Computed values

Task: estimate the DFT (r2SCAN) result for a (031)-oriented surface of YPdGe (Imm2, no. 44).
Answer: adsorption energy of whole H2 in r2SCAN -0.17 eV

Task: estimate the DFT (r2SCAN) result for the (102) surface of ErAgSb2 (P4/nmm).
Answer: adsorption energy of whole H2 in r2SCAN -0.18 eV

Q: What does DFT (r2SCAN) give for a (211)-oriented surface of Dy₃Se₄ (I-43d, no. 220)?
A: The adsorption energy of whole H2 in r2SCAN is -0.28 eV.

Task: estimate the DFT (r2SCAN) result for a (11-21)-oriented surface of Eu₃H (P6₃/mcm, no. 193).
Answer: adsorption energy of whole H2 in r2SCAN -0.23 eV

Task: estimate the DFT (r2SCAN) result for the (110) surface of AcIr2Zn4 (P42/mnm).
Answer: adsorption energy of whole H2 in r2SCAN -0.09 eV

Q: What does DFT (r2SCAN) give for a (102)-oriented surface of ZnAl₂GeN₄ (I-42m, no. 121)?
A: The adsorption energy of whole H2 in r2SCAN is -0.24 eV.

Q: What does DFT (r2SCAN) give for a (010)-oriented surface of Sc₅AsSe₄ (Immm, no. 71)?
A: The adsorption energy of whole H2 in r2SCAN is -0.16 eV.

Task: estimate the DFT (r2SCAN) result for a (001)-oriented surface of BaCe₂O₄ (Pnma, no. 62).
Answer: adsorption energy of whole H2 in r2SCAN -0.09 eV

Q: What does DFT (r2SCAN) give for a (100)-oriented surface of double perovskite Ba₂ScNbO₆?
A: The adsorption energy of whole H2 in r2SCAN is -0.13 eV.

Q: What does DFT (r2SCAN) give for a (100)-oriented surface of cubic SrVO₃ (Pm-3m, no. 221)?
A: The adsorption energy of whole H2 in r2SCAN is -0.11 eV.

Task: estimate the DFT (r2SCAN) result for the (100) surface of Ca4Ti4O11 (P1).
Answer: adsorption energy of whole H2 in r2SCAN -0.08 eV

Task: estimate the DFT (r2SCAN) result for the (100) surface of V3Mo2O12 (Pbcn).
Answer: adsorption energy of whole H2 in r2SCAN -0.07 eV

Task: estimate the DFT (r2SCAN) result for a (010)-oriented surface of HfTi₂N₃ (Immm, no. 71).
Answer: adsorption energy of whole H2 in r2SCAN -0.11 eV

Task: estimate the DFT (r2SCAN) result for a (01-12)-oriented surface of epsilon-In₂S₃.
Answer: adsorption energy of whole H2 in r2SCAN -0.06 eV

Q: What does DFT (r2SCAN) give for a (110)-oriented surface of YNi₄Si (Cmmm, no. 65)?
A: The adsorption energy of whole H2 in r2SCAN is -0.29 eV.

Task: estimate the DFT (r2SCAN) result for the (01-12) surface of Li3In2 (R-3m).
Answer: adsorption energy of whole H2 in r2SCAN -0.08 eV